DFT results

- PdSb₂ (palladium diantimonide) (Pnnm, No. 58): DFT-PBEsol calculated band gap 0.00 eV [observed: PdSb2 (Pa-3): band gap = 0 eV (a metal, no gap)]
- BaCa₂S₃ (P-3m1, No. 164): DFT-PBEsol θD from the mean sound velocity 354.6 K
- TaNb (Fd-3m, No. 227): DFT-PBEsol (remark: without LO-TO splitting) highest phonon wavenumber at q = 0 (without LO–TO splitting) 206 1/cm
- LaNiO2 (P4/mmm), -2.4% biaxial strain in the (001) plane, other dimensions held: HSEsol (remark: doubtful) energy difference ΔE with respect to the unstrained lattice 21.38 meV atom⁻¹, mean in-plane stress (negative in compression) -12.50 GPa
- In₄AlP₄As (Imm2, No. 44), +1.5% biaxial strain in the (010) plane: DFT-HSE06 calculated band gap 1.39 eV
- TiW₃S₅Te₃ (P3m1, No. 156): r²SCAN+D3(BJ) electronic DOS in a window of about ±0.4 eV centered on the Fermi energy 0.243 states/eV per atom
- BaMgPt₂Si (I-4m2, No. 119): DFT-PBEsol frequency of the lowest Γ-point optical mode (negative values denote imaginary frequencies) 72.14 1/cm, 300 K lattice-scattering resistivity in the basal plane 25.63 μΩ cm, ρph(300 K) along c 56.92 μΩ cm, total EPC strength λ 0.591, electron mean free path λ (300 K) 4.372 nm
- LuInB₂O₆ (R-3, No. 148): DFT-HSE06 volume 11.0 Å^3/atom